Calculated properties

Q: What does r2SCAN+rVV10 give for the reaction WF6 → WF5* + F* (dissociative adsorption) on clean (10-10) facet of wurtzite-phase ZnO (lateral cell area of 1.34 nm²)?
A: The Bader atomic charge Q(Zn) of the reacting atom in the transition-state structure is 1.29 e, the Bader atomic charge Q(O) of the reacting atom in the transition-state structure is -1.11 e, the Bader atomic charge Q(W) of the reacting atom in the transition-state structure is 3.39 e and the Bader atomic charge Q(F) of the reacting atom in the transition-state structure is -0.76 e.